First-principles data

Crystal & Symmetry & Case & Functional & Remark & Equilibrium activation energy of diffusion by V vacancies, from its most stable site (V-rich) [eV] & Equilibrium activation energy of diffusion by V vacancies, from its most stable site (N-rich) [eV] \\
\hline
trigonal divanadium nitride & P$\bar{3}$1m & dissolved Na, Δμ$_{i}$ ≤ 0 and vacancy E$_{f}$ ≥ 0 as the only bounds on the rich limits, no limits from other compounds & PBEsol on r²SCAN geometries & the same calculation in r2SCAN missed its lab check & 5.42 & 3.74 \\